Computed values

Task: estimate the r2SCAN result for tetragonal ordered In0.5Ga0.5N (No. 122).
Answer: average ħω_LO 79 meV